{"formula": "scission of surface-bound W(CH3)2(CH) into surface-bound W(CH3)2 and CH on W(110)", "xc": "rev-vdW-DF2", "remark": "the saddle has no imaginary mode on a rigid slab; the barrier may be too low, as DFT didn't follow the whole path", "stretched W-C bond length in the TS geometry (bond breaking) [Å]": 3.43, "net Bader charge of the adsorbate at the transition state [e]": -1.27, "zero-point energy contribution to the forward activation barrier [eV]": 0.00}